Computed values

Within a learned potential, harmonic, on a structure that the potential relaxed and DFT didn't, cubic Ti2WAl (space group No. 225) is found to have a lowest zone-center optical phonon frequency (MLIP, imaginary shown as negative) of 166 cm^-1, a highest Γ-point phonon frequency without LO-TO splitting (machine-learning potential) of 335 cm^-1, a lowest phonon frequency at cell-doubling wavevectors from a machine-learning potential (negative if imaginary) of 101 cm^-1, a wavenumber of the largest imaginary mode from a machine-learned force field (written as negative, 0 if absent) of 0 cm^-1, a phonon ω_max (MLIP) of 362 cm^-1 and a first moment of the normalised phonon DOS from a machine-learned potential of 217 cm^-1.